Simulation summary

According to HSE06 on r2SCAN geometries, an O atom (of a hydroxyl; neighbours Zn at 2.02 Å (which has 4 O), In at 2.17 Å (5 O), In at 2.32 Å (5 O); H at 0.990 Å; 0.99 Å from the defect) at interstitial H (charge -1; as a hydroxyl; nearest metals In at 2.5 Å, Zn at 2.6 Å, In at 2.6 Å, Ga at 2.8 Å and Zn at 2.8 Å) in amorphous InGaZnO4 cooled from the melt at 3 K/ps (remark: such values missed their lab check; a learned potential made the glass; it may ionize in a larger cell; metals trap two of the electrons, and in HSE06 such forms are almost never as stable as charge +1) has a ¹⁷O QCC (C_Q) of -4.67 MHz and an EFG tensor asymmetry of 0.30.

At the B2GP-PLYP-D3(BJ)//ωB97X-D3(BJ) level, the splitting of a free GaFCl2 molecule into neutral GaCl2 and F fragments (remark: not checked against measurements) shows an energy required to break the bond at T = 0 K of 5.17 eV.

According to ωB97M-V//ωB97X-D3(BJ), the dissociation of gaseous TaF3Cl⁺ into TaF2Cl and F⁺ (remark: not checked against measurements) has a D(0 K) of 15.60 eV.

At the r2SCAN+rVV10 level, the reaction MoF6 → MoF5* + F* on bare amorphous Al2O3 (1.11 nm² cell) (remark: one patch of a glass that a learned potential made) shows a d_TS(Mo–O) of the bond formed in the reaction of 1.84 Å, a d_TS(F–Al) of the bond formed in the reaction of 1.69 Å, a d_TS(Mo–F) of the bond cleaved in the reaction of 2.60 Å and a TS imaginary frequency (lower bound) of 95 cm⁻¹.

At the DFT-PBEsol level, the band of the Si-O stretch of OH bonded to Si (mixed with the motion of the slab's own bonds; 2 modes per cell) at the reacting site after the step O-H* + Si(nPr)(OMe)3 → O-Si(nPr)(OMe)2* + MeOH on amorphous SiO2 surface with 4.1 OH groups per nm² (1.5 nm² per periodic cell) (remark: such values missed their lab check in r2SCAN+rVV10; one small patch, and a learned potential made the glass; the product may have lower forms; less sure, as it couples to atoms that were held) shows a harmonic freq. (intensity-weighted avg.) of 947 cm⁻¹.

At the rev-vdW-DF2 level, CoH(PF3)* on Si-terminated CoSi2(111) shows a net QTAIM charge on the adsorbate of -0.39 e, an adsorbate-induced work function change, one adsorbate per 1.12 nm² of 0.16 eV and a wavenumber of the stiffest harmonic adsorbate mode of 1374 cm⁻¹.

At the vdW-DF2 level, TiBr4 on clean Mo(110) (adsorbed as the whole molecule, 0.89 per square nanometre) (remark: partly dissociated, with a bond stretched by over 18%; at best metastable, as a reacted form is lower in r2SCAN+rVV10) shows a length of the shortest adsorbate-to-surface Ti-Mo bond of 2.64 Å.

According to DFT-r2SCAN, the asymmetric 48.9° grain boundary (1 -4 0)/(-10 -2 7) (Σ51) in L12 Al3Lu (remark: not checked against measurements) has a grain-boundary energy γ_GB of 1.04 J m⁻².